Calculated properties

We ran PBEsol + dilute-defect thermodynamics with r2SCAN vibrations on the point defect Ca$_{\mathrm{Al}}$ in CaAl$_2$ (space group Fd$\bar{3}$m) (remark: not checked against measurements) and found that its log10 of the equilibrium defect site fraction (per lattice site) at 400 °C, on-stoichiometry is -9.8, its log10 of the equilibrium defect site fraction (per lattice site) at 400 °C, 0.2 at.% Al excess is -16.3 and its log10 of the equilibrium defect site fraction (per lattice site) at 400 °C, 0.2 at.% Ca excess is -2.7. When the gas-phase dissociative electron attachment e⁻ + SnH2(tBu) → SnH(tBu)⁻ + H is calculated with CCSD(T)//ωB97X-D3(BJ) (remark: not checked against measurements), the thermochemical onset at 0 K is 0.90 eV. When the reaction Si-C + HF → Si-F + H-C of one molecule with one Si-C bond in amorphous Si$_{42}$C$_{10}$O$_{64}$ cell representing H-free SiOC with 9 at.% C (at one 2.05 Å bond picked for a low transition state, with the attacked Si bonded to 2 O and 2 C, and the leaving C to 4 Si at angles of 100°, 101° and 113° to the bond) is calculated with r2SCAN on r2SCAN+rVV10 geometries (remark: not checked against measurements; the glass is a bond-switching model), the energy of the pre-reaction complex relative to the gas-phase molecule and the bare glass is -0.29 eV. When an O atom (bonded to 2 In and 1 Zn; 3.87 Å from the defect) at an O vacancy (charge +2; the missing O was bonded to 2 In and 1 Zn; nearest metals Zn at 2.8 Å, In at 2.9 Å, Zn at 3.2 Å, In at 3.3 Å and Ga at 3.6 Å) in a-InGaZnO$_4$ (low density, 5.53 g/cc) is calculated with r2SCAN meta-GGA (remark: not checked against measurements; a learned potential made the glass; without the cell's charged background, about 0.2 eV higher per unit of positive charge; with the core hole its sign may differ), the O 1s binding energy shift in the initial-state approximation, relative to the O mean in the pristine film is -0.05 eV and the initial-state chemical shift of the O 1s XPS binding energy from the same atom's defect-free value is 0.01 eV.